Simulation summary

| formula | symmetry | theory | refractive index at long wavelengths | electronic permittivity | refractive index at 589 nm | birefringence at long wavelengths | birefringence at 589 nm | onset of direct absorption at 1 per μm [eV] |
|---|---|---|---|---|---|---|---|---|
| SrCuCrS₃ | Cmcm, no. 63 | r2SCAN shifted to the HSE06 gap | 2.91 | 8.49 | 2.99 | 0.390 | 0.511 | 1.30 |